DFT results

formula; system; theory; remark; shortest Al-Al bond distance [Å]; d_max(Al–Al) [Å]; aluminum–chlorine bond distance to the adsorbate [Å]
bare Al(111); "surface Al atom (bonded to 6 Al, and to Cl of the adsorbate; 0.4 Å above the adsorbate-free surface's top heavy atom) beside reacted SiCl4 (split into Cl3Si (on Al) and Cl (on Al)), coverage 0.91 per nm²"; r2SCAN+rVV10; other products may be lower; 2.84; 2.87; 2.19